DFT results

According to r2SCAN+D3(BJ), Ga substituting for Mg in antifluorite Mg2Ge (Fm-3m) (1 in 32) has a calculated gap between the highest occupied and lowest unoccupied levels of 0.000 eV. According to CAM-B3LYP, VNbW2O10 (vanadium niobium tungsten oxide) (P4mm, #99) has a calculated gap between the highest occupied and lowest unoccupied levels of 3.783 eV and a maximum site-projected spin moment of 0.770 μB. At the TASK level, a lead-on-zinc substitution in chalcopyrite ZnSiP2 (I-42d, #122) (1 in 8) shows a calculated gap between the highest occupied and lowest unoccupied levels of 0.000 eV. At the TPSSh level, a neutral oxygen vacancy defect (site 1 of 2) in RuAgBi2O6 (ruthenium silver bismuth oxide) (R3, #146) (30-atom cell) (remark: doubtful: the moment doesn't fit the electron count, so bands are partly filled on this k-mesh) shows a calculated gap between the highest occupied and lowest unoccupied levels of 0.000 eV, a net spin magnetic moment per cell of 4 μB and a maximum site-projected spin moment of 1.071 μB.